Simulation summary

When a neutral Ge-on-Si antisite defect in Ru4GeSi3 in R3 (supercell size: 32 atoms, reference: pure elements) is calculated with DFT (PBEsol), the formation energy is 0.81 eV.

We ran r²SCAN+rVV10 on a neutral Sb-on-Ge antisite in GeBiSbS4 in R3m (28-atom cell, from the pure elements) (remark: doubtful: it includes the strain energy of another functional's geometry) and found that its formation energy is 0.18 eV.

When neutral interstitial N in ZrCu5 in F-43m (24-atom host supercell, Zr-rich regime) is calculated with PET-OMAD-S (machine-learned potential), the formation energy is 0.64 eV.

We ran PET-MAD-S 1.6 (machine-learned potential) on the neutral Nb self-interstitial in TiNb3Al2C2 in P3m1 (supercell size: 32 atoms, reference: pure elements) and found that its formation energy is 2.97 eV.

When neutral interstitial Cu in Si2GeO6 in C2 (supercell size: 54 atoms, reference: pure elements) is calculated with MACE-MPA-0 (machine-learned potential), the formation energy is 2.12 eV.

When a neutral Si-on-Ge antisite defect in GeSi3O8 in P2/m (supercell size: 48 atoms, reference: pure elements) is calculated with DFT (PBE), the formation energy is -3.17 eV.

We ran LAK on a neutral Se-on-Cd antisite defect (next to 1 Se and 3 Te) in Cd2SeTe in P3m1 (supercell size: 36 atoms, reference: pure elements) (remark: doubtful: it includes the strain energy of another functional's geometry) and found that its formation energy is 2.65 eV.

We ran optB88-vdW on a neutral Se vacancy (next to 3 Pt) in TiPtSe4 in P-3m1 (24-atom cell, from the pure elements) and found that its formation energy is 1.98 eV.

We ran DFT (r2SCAN) on a neutral Sn-on-Ge antisite defect (next to 1 Si and 3 Sn) in Sn3Ge3Si4 in Cm (supercell size: 30 atoms, reference: pure elements) (remark: doubtful: it includes the strain energy of another functional's geometry) and found that its formation energy is 0.54 eV.

We ran DFT (PBEsol) on a neutral Ti vacancy defect in ZrTiN2 in R-3m (supercell size: 28 atoms, reference: pure elements) and found that its formation energy is 3.52 eV.

We ran r²SCAN+D3(BJ)-ATM on neutral interstitial H in zinc blende CdS in F-43m (32-atom host supercell, S-rich regime) and found that its formation energy is 2.08 eV.

We ran DFT (r2SCAN) on a neutral Hf vacancy defect in Hf2GaSb3 in P-4m2 (supercell size: 24 atoms, reference: pure elements) and found that its formation energy is 3.26 eV.

We ran DFT (r2SCAN) on a neutral N vacancy defect (site 5 of 8) in Hf2ZrSn3N8 in P1 (supercell size: 28 atoms, reference: pure elements) (remark: doubtful: it includes the strain energy of another functional's geometry) and found that its formation energy is 1.56 eV.

When a neutral N vacancy defect (next to 3 Ge and 1 Si) in ZrGe3Si2N8 in R-3m (supercell size: 28 atoms, reference: pure elements) is calculated with DFT (PBEsol), the formation energy is 2.95 eV.

When a neutral Hf-on-Ti antisite defect in HfZrTi2O8 in C222 (supercell size: 36 atoms, reference: pure elements) is calculated with WC (remark: doubtful: it includes the strain energy of another functional's geometry), the formation energy is -1.27 eV.

When a neutral Ti-on-Cu antisite defect in Ti2AlCu in P4/mmm (supercell size: 32 atoms, reference: pure elements) is calculated with DFT (PBEsol), the formation energy is 0.93 eV.